Simulation summary

Task: estimate the DFT-HSE06 result for the Ta-Al compound TaAl (P4/nmm).
Answer: density of states within about 0.2 eV of the Fermi level 0.435 states/eV per atom and mean Fermi velocity 6.484 10⁵ m/s

Q: What does DFT-PBEsol give for the Pd-Ni-Ag-Sn compound PdNiAgSn (I-4m2)?
A: The density of states within about 0.2 eV of the Fermi level is 0.488 states/eV per atom, the mean Fermi velocity is 7.270 10⁵ m/s, the elastic constant C11 is 216.0 GPa, the elastic constant C12 is 95.45 GPa, the elastic constant C13 is 155.7 GPa and the elastic constant C33 is 154.8 GPa.

Task: estimate the DFT (LDA) result for the W-Mo-Ni compound W₂MoNi (P4/mmm).
Answer: density of states within about 0.2 eV of the Fermi level 0.790 states/eV per atom and mean Fermi velocity 5.432 10⁵ m/s

Q: What does DFT-PBEsol give for the Ir-Cu-Mg compound IrCuMg₄ (P4/mmm) (fixed IrCuIn₄ cell)?
A: The phonon-limited resistivity at 300 K is 7 μΩ cm.